Calculated properties

crystal; symmetry; method; remark; highest Γ-point phonon frequency [cm-1]
IPPd2Sb2; P2_1; PET-OMat-S (machine-learned potential); without LO-TO splitting; 264